DFT results

Ga6N5As (P31m)
functional: PBEsol
electron effective mass: 0.12 m_e

Cs2SF4Cl2 (I4/m)
functional: r2SCAN
remark: doubtful
electron effective mass: 2.21 m_e

LuGaB2O6 (R-3)
functional: TM
electron effective mass: 0.54 m_e

NaIrSe2 (R-3m)
functional: PBEsol
electron effective mass: 0.26 m_e

InGa2Al3P6 (P3m1)
functional: r2SCAN
electron effective mass: 0.31 m_e

AlGa3CO4 (Cc)
functional: LDA
electron effective mass: 0.31 m_e

Mg3Zn3S4Te2 (P3m1)
functional: r2SCAN
electron effective mass: 0.21 m_e

NaMgBN2 (I-4m2)
functional: PBEsol
electron effective mass: 0.46 m_e

ordered BaS0.25Se0.75 (R-3m)
functional: PBEsol
electron effective mass: 0.40 m_e

LaZrPO6 (P312)
functional: PBEsol
electron effective mass: 0.68 m_e

YLuCu2Te4 (P2/m)
functional: r2SCAN
electron effective mass: 0.29 m_e

ordered Sn1.5Ge1.5N4 (R-3m)
functional: r2SCAN
electron effective mass: 0.14 m_e